DFT results

- HI(ads) → H(ads) + I(ads) over Mo(110) at 2.7 nm⁻² CH$_{2}$CHCH$_{2}$ precoverage, periodic surface cell of 1.12 square nanometres: RPBE//rev-vdW-DF2 reaction barrier measured from the adsorbed reactant 0.32 eV, reverse E$_{a}$ relative to isolated adsorbed products 2.74 eV
- adsorbate-free Ir(111), etch step CH3Cl(g) → CH3 (on 1 Ir) + Cl (on 3 Ir) (CH3Cl breaking its C-Cl bond), in-plane supercell area: 1.02 nm2: transition-state theory on rev-vdW-DF2//r2SCAN+rVV10 (remark: not checked against measurements; a lower path may exist) log10 of the rate per empty site in s⁻¹ for gas-phase reactant at 1 Torr crossing the barrier at 25 °C -8.8, log10 of the rate per empty site in s⁻¹ for gas-phase reactant at 1 Torr crossing the barrier at 250 °C -3.9, log10 of the rate per empty site in s⁻¹ for gas-phase reactant at 1 Torr crossing the barrier at 600 °C -1.0, log10 of the unimolecular rate constant in s⁻¹ at 25 °C, adsorbed state to transition state -6.0, log10 of the unimolecular rate constant in s⁻¹ at 250 °C, adsorbed state to transition state 2.3, log10 of the unimolecular rate constant in s⁻¹ at 600 °C, adsorbed state to transition state 6.7
- dimerized Si$_{0.5}$Ge$_{0.5}$(100) (2×1) with one H adsorbed on every dimer atom, recoil ejection of H from the surface, θ = 25° from the outward normal, φ random over open azimuths, highest atom H bound to the surface by 1 H-Ge bond, 1.22 nm² cell, T = 0 K: r2SCAN molecular dynamics (remark: not checked against measurements) E$_{th}$ for recoil ejection 3.35 eV, recoil threshold in units of the frozen-atom removal energy 1.06
- rhombohedral NbLiO$_{3}$ (space group R3c, no. 161), Bi dopant on a Nb site: HSE06 shortest Bi–O bond length, q = +4 1.99 angstrom, magnitude of the Bi displacement from its lattice site for defect charge +4 0.17 angstrom, shortest Bi–O bond length, q = 0 2.03 angstrom, magnitude of the Bi displacement from its lattice site for defect charge 0 0.07 angstrom, shortest Bi–O bond length, q = -2 2.20 angstrom, magnitude of the Bi displacement from its lattice site for defect charge -2 0.03 angstrom
- P substituting for Si at the coincidence interface of C54 TiSi2(001) with two sheets of graphene, substituting for Si 3.7 Å from the interface plane, one solute atom per 0.59 nm², matched at 1:4 surface cells, rotated by 0.1°, graphene strained by -2.8% and -3.4%, with a the shortest axis and c the longest: r2SCAN+rVV10 (remark: not checked against measurements; an idealized interface, with no sites tried inside the graphene) solute segregation energy, referenced to a substitutional site in bulk TiSi$_{2}$ (negative values favour segregation) 0.15 eV
- wurtzite GaN (space group P6$_{3}$mc, no. 186), Zn-Fe pair (Zn$_{Ga}$–Fe$_{Ga}$), charge -1, spin 5/2, about Cs symmetry, nucleus: Ga with 4 N at 1.94 to 1.95 Å, 3.19 Å from the atom with the most spin, mean of 2 alike, the higher in isotropic coupling's size of 2 such: DD-PBE0 on HSE06 geometries ⁶⁹Ga quadrupole coupling constant 1.53 MHz, Voronoi atomic spin population ρ 0.009 electrons
- SiH$_{3}$CH$_{3}$* → SiH$_{2}$CH$_{3}$* + H* elementary reaction on Si-terminated PtSi ((011) facet, axes b < a < c) with an F precoverage of 5.1 per nm², periodic surface cell of 1.58 square nanometres: harmonic transition-state theory on RPBE//rev-vdW-DF2 (remark: any barrier to entering the layer is left out) base-10 logarithm of the reaction probability per incident gas molecule at 300 °C, if not blocked by the layer -11.2
- Ta (space group Im-3m, no. 229), P–vacancy complex, vacancies in thermal equilibrium, P2 partial pressure of 1 bar, neglecting compound formation: r2SCAN (remark: not checked against measurements; beyond the dilute limit, so only a formal value) log10 of the equilibrium concentration of dissolved P in atoms per host atom at 100 °C 16.9, log10 of the equilibrium concentration of dissolved P in atoms per host atom at 400 °C 7.7, log10 of the equilibrium concentration of dissolved P in atoms per host atom at 800 °C 3.6
- In-Ga-Zn oxide (amorphous, 1:2:1 metal atomic ratio), Zn atom (bonded to 4 O at 1.93 to 2.04 Å) (the higher in coupling of 2 such), defect-free, melt-quenched sample 5: LAK on r2SCAN geometries (remark: such values missed their lab check; a learned potential made the glass) nuclear quadrupole coupling constant C_Q of ⁶⁷Zn 13.7 MHz
- hcp Ru (21-31) twin boundary, S segregant, area per solute atom of 0.93 nm²: RPBE (remark: only its sign in r2SCAN was checked against measurements) free-surface minus interface segregation energy per solute atom (Rice-Wang, negative = embrittling), with the solute at its as-cleaved surface site -2.34 eV
- the reaction Ru(Me-amd)2(CO)2* → Ru(Me-amd)2(CO)* + CO* on Al-terminated RuAl(100) precovered with 1.9 CH3CH(CH2)CH3 per nm², 1.61 nm² cell, Me-amd: N,N'-dimethylacetamidinate: rev-vdW-DF2 (remark: the saddle has no imaginary mode on a rigid slab; DFT didn't follow the whole path) ruthenium-carbon distance in the activated complex (bond being broken) 2.90 angstrom, Q$_{ads}$^TS (Bader, net) -3.25 e, zero-point energy correction to the forward activation energy 0.01 eV
- AuAl2 (space group Fm-3m), Si on Al's site: PBEsol on r2SCAN geometries (remark: not checked against measurements) dissolution energy of Si with elemental bulk Si and Al as reference states 0.75 eV